Formula & Space group & Functional & Remark & Bulk modulus [GPa] \\
\hline
PdY$_2$N$_2$ & I4/mmm & GGA-PBEsol & - & 156 \\
CrPb$_2$SbO$_6$ & C2/m & PET-OMat-S (machine-learned potential) & - & 148 \\
Al$_6$PtNiRh$_4$ & I4/mmm & SevenNet-0 (machine-learned potential) & - & 188 \\
ordered Mg$_{0.75}$Hg$_{0.25}$O & Imm2 & PET-MAD-S 1.6+D3(BJ) (machine-learned potential) & - & 123 \\
Ni2PdSn & P63/mmc & PET-OMat-S (machine-learned potential) & - & 143 \\
InZn$_2$CdSr & Imm2 & GGA-PBEsol & - & 50 \\
ZrScSi$_2$Sb$_2$ & P4mm & HSE & - & 99 \\
CuAuSr$_2$ & R3m & MACE-MPA-0 (machine-learned potential) & - & 21 \\
RhW$_3$ & Immm & GGA-PBEsol & - & 307 \\
CdRu$_2$Sc$_3$ & P4/mmm & GGA-PBEsol & - & 111 \\
ZnCoSi & P2$_1$/m & MACE-MPA-0 (machine-learned potential) & - & 117 \\
Y2NiCu & Amm2 & MACE-MPA-0 (machine-learned potential) & - & 68 \\
SnZr$_4$C$_2$Sb & P$\bar{6}$m2 & MACE-MPA-0 (machine-learned potential) & - & 156 \\
HfRhCuSi2 & I-4m2 & GGA-PBEsol & - & 186 \\
InLiS$_2$ & P$\bar{3}$m1 & SevenNet-0 (machine-learned potential) & - & 41 \\
Ga$_2$AgSc$_3$ & P4/mmm & GGA-PBEsol & - & 88 \\
Ga$_2$Cu$_3$Ni & P$\bar{3}$m1 & GGA-PBEsol & - & 138 \\
FrInTe2 & P63/mmc & LDA & - & 32 \\
HgSbO$_2$I & P2$_1$/m & r²SCAN & - & 20 \\
ordered In$_{0.75}$Ga$_{0.25}$N & Cm & GGA-PBEsol & - & 144 \\
NaInTe2 & I-42d & optB88-vdW & - & 20 \\
FeMnNi & I4mm & GGA-PBEsol & doubtful & 219 \\
Fr6O2IBr & P-6m2 & PET-MAD-S 1.6+D3(BJ) (machine-learned potential) & - & 10 \\
Ga$_6$AuLa & P4/mmm & PET-OMat-S (machine-learned potential) & - & 69 \\